Task: estimate the rev-vdW-DF2 result for Al(C₂H₅)F₂ adsorbed on Al-terminated D023-ZrAl₃(110).
Answer: d_min(Al_ads-Al_surf) 2.84 angstrom, nearest-neighbour Al_ads–Zr_surf distance 2.95 angstrom, nearest-neighbour F_ads–Al_surf distance 1.88 angstrom, aluminum–carbon bond length in the adsorbate 1.97 angstrom, intramolecular C–C bond length of the adsorbed species 1.53 angstrom and length of the longest Al-F bond within the adsorbed species 1.87 angstrom

Task: estimate the rev-vdW-DF2 result for Al(CH₃)₂ adsorbed on an aluminum-terminated RuAl(100) slab precovered with 5.6 chlorine atoms per nm² (1.07 nm² cell) (remark: the search may have missed a lower arrangement of the layer).
Answer: d_min(Al_ads-Al_surf) 2.54 angstrom, nearest-neighbour Al_ads–Ru_surf distance 2.67 angstrom, nearest-neighbour C_ads–Al_surf distance 2.19 angstrom, length of the longest Al-C bond within the adsorbed species 2.10 angstrom and length of the longest C-H bond within the adsorbed species 1.11 angstrom

Task: estimate the rev-vdW-DF2 result for adsorbed AlF₂ on Al-terminated Ni₂Al₃(101̄1).
Answer: d_min(Al_ads-Al_surf) 2.61 angstrom, nearest-neighbour F_ads–Al_surf distance 1.86 angstrom and length of the longest Al-F bond within the adsorbed species 1.87 angstrom

Task: estimate the rev-vdW-DF2 result for AlCl3 adsorbed on Al-terminated γ-TiAl(110) precovered with 17.5 Al per nm² (1.37 nm² cell).
Answer: d_min(Al_ads-Al_surf) 2.54 angstrom, nearest-neighbour Cl_ads–Al_surf distance 2.36 angstrom and length of the longest Al-Cl bond within the adsorbed species 2.32 angstrom

Q: What does rev-vdW-DF2 give for Al(CH₃) on η2-CuAl(001) with mixed Al/Cu termination (cell axes ordered b < c < a)?
A: The d_min(Al_ads-Al_surf) is 2.65 angstrom, the nearest-neighbour Al_ads–Cu_surf distance is 2.74 angstrom, the aluminum–carbon bond length in the adsorbate is 1.99 angstrom and the carbon–hydrogen bond length in the adsorbate is 1.10 angstrom.

Task: estimate the rev-vdW-DF2 result for AlH2Cp adsorbed on Al-terminated NiAl(100) (remark: an adsorbate's ring lies on the surface, and has nearly left its metal).
Answer: d_min(Al_ads-Al_surf) 2.63 angstrom, nearest-neighbour Al_ads–Ni_surf distance 2.66 angstrom, nearest-neighbour C_ads–Al_surf distance 2.03 angstrom, nearest-neighbour H_ads–Al_surf distance 1.76 angstrom, d_max(C-C) within the adsorbate 1.57 angstrom and aluminum–carbon bond length in the adsorbate 1.95 angstrom